Compound	System	Theory	Remark	Result
α-cristobalite SiO2(101) with 4.9 NH2 per nm²	etch step (*O)3SiF + H2O(g) → (*O)2SiF(OH) + *OH (H2O breaking the Si-O back bond), 1.63 nm² cell	HSE06-D3(BJ)//r²SCAN+rVV10	r2SCAN+rVV10 missed its lab check on barriers; the surface is metastable, as it has a lower form	E_act (adsorbed reactants → TS) 1.49 eV; TS energy relative to isolated reactants 0.99 eV; reverse barrier 1.11 eV
Ge(111):H (1 H per top Ge)	etch step (*Ge)GeH3 → *GeH + GeH2(g) (GeH2 leaving), supercell cross-section 1.25 nm²	RPBE//r²SCAN+rVV10	r2SCAN+rVV10 missed its lab check on barriers; a lower path may exist; the products lie above the transition state; the saddle covers only part of the step	activation energy 1.50 eV; overall barrier height (greatest energy of any state above any preceding one, desorption steps included) 1.79 eV
β-Si₃N₄(0001) with mixed NH₂ (6.0 per nm²) and NH (6.0 per nm²) termination	reaction N-Si(SiCl3)Cl2* + N2H4 → N-Si(SiCl3)Cl(NHNH2)* + HCl (co-reactant's ligand exchange; following N-H* + Si2Cl6 → N-Si(SiCl3)Cl2* + HCl; the grafted Si is bonded to one NH of the surface; SiCl3 = trichlorosilyl), periodic surface cell, 1.50 nm²	r²SCAN+rVV10	this method missed its lab check on barriers; a higher saddle may lie on the way	barrier height referenced to the adsorbed state 0.92 eV; E_TS relative to separated reactants 0.10 eV; reverse barrier from the adsorbed products 0.80 eV; overall kinetic barrier for reaction and desorption (largest cumulative climb between any state and a later one) 1.17 eV